Computed values

[r2SCAN ΔSCF on r2SCAN+rVV10 geometries] adsorbate-free Al(111), C atom (in C6H7; bonded to 3 C, and to Al of the surface) of reacted Pt(MeCp)Me3 (split into C3H9Pt (on Al) and C6H7 (on Al)), coverage 0.91 per nm² (remark: its lab check passed, but had no case like this; other products may be lower; a charge-transfer final state, so the main line may lie higher): BE(C 1s) relative to the Fermi edge with single-line experimental calibration = 285.14 eV